{"formula": "Au2 Ni1 Sn1", "sg": "P4/nmm", "xc": "PET-OMat-S (machine-learned potential)", "Voigt–Reuss–Hill shear modulus [GPa]": 10.00, "Young's modulus E in the Hill approximation [GPa]": 29.10, "single-crystal elastic constant C11 [GPa]": 135.5, "single-crystal elastic constant C12 [GPa]": 103.5, "single-crystal elastic constant C13 [GPa]": 99.21, "single-crystal elastic constant C33 [GPa]": 118.6}
{"formula": "As4 Ir1 Rh3 Ti4", "sg": "P-43m", "xc": "PET-OMAD-S+D3(BJ) (machine-learned potential)", "Voigt–Reuss–Hill shear modulus [GPa]": 53.72, "Young's modulus E in the Hill approximation [GPa]": 146.0, "single-crystal elastic constant C11 [GPa]": 220.8, "single-crystal elastic constant C12 [GPa]": 148.3, "single-crystal elastic constant C44 [GPa]": 69.97, "ν (Hill average)": 0.359}
{"formula": "Ga2 Mg1 N4 Si1", "sg": "I-42m", "xc": "SevenNet-0 (machine-learned potential)", "Voigt–Reuss–Hill shear modulus [GPa]": 89.23, "Young's modulus E in the Hill approximation [GPa]": 229.2, "single-crystal elastic constant C11 [GPa]": 258.8, "single-crystal elastic constant C12 [GPa]": 135.6, "single-crystal elastic constant C13 [GPa]": 146.6, "single-crystal elastic constant C33 [GPa]": 220.7}
{"formula": "Al5 Pt2 Ti1", "sg": "P2/m", "xc": "MACE-MPA-0 (machine-learned potential)", "Voigt–Reuss–Hill shear modulus [GPa]": 47.28, "Young's modulus E in the Hill approximation [GPa]": 127.3, "ν (Hill average)": 0.347, "v_L (polycrystal) [km s⁻¹]": 5.053, "speed of sound (shear waves, polycrystal) [km s⁻¹]": 2.448, "Θ_D (elastic) [K]": 331.6}
{"formula": "La1 Ru1 Si1 Sn1", "sg": "P2_1/m", "case": "with the lattice vectors of LaRuGeSi", "xc": "MACE-MPA-0 (machine-learned potential)", "Voigt–Reuss–Hill shear modulus [GPa]": 54.16, "Young's modulus E in the Hill approximation [GPa]": 146.0, "ν (Hill average)": 0.348, "v_L (polycrystal) [km s⁻¹]": 5.348, "speed of sound (shear waves, polycrystal) [km s⁻¹]": 2.582, "Θ_D (elastic) [K]": 319.6}
{"formula": "Co1 Cu8 Mn1 Pd2", "sg": "I4mm", "xc": "MACE-MPA-0 (machine-learned potential)", "Voigt–Reuss–Hill shear modulus [GPa]": 52.67, "Young's modulus E in the Hill approximation [GPa]": 139.7, "single-crystal elastic constant C11 [GPa]": 183.5, "single-crystal elastic constant C12 [GPa]": 106.3, "single-crystal elastic constant C13 [GPa]": 120.2, "single-crystal elastic constant C33 [GPa]": 151.6}
{"formula": "Pt2 S2 Se4 Zr1", "sg": "Cm", "xc": "PET-OMat-S+D3(BJ) (machine-learned potential)", "Voigt–Reuss–Hill shear modulus [GPa]": 23.30, "Young's modulus E in the Hill approximation [GPa]": 59.58, "ν (Hill average)": 0.278}
{"formula": "Hg1 S4 Se2 Zn5", "sg": "P3m1", "xc": "Stillinger-Weber (force field)", "Voigt–Reuss–Hill shear modulus [GPa]": 29.56, "Young's modulus E in the Hill approximation [GPa]": 79.09, "single-crystal elastic constant C11 [GPa]": 119.8, "single-crystal elastic constant C12 [GPa]": 60.53, "single-crystal elastic constant C13 [GPa]": 59.57, "single-crystal elastic constant C33 [GPa]": 133.9}